compound, symmetry, method, bulk modulus [GPa]
Al2CaNi3, P6/mmm, r2SCAN, 116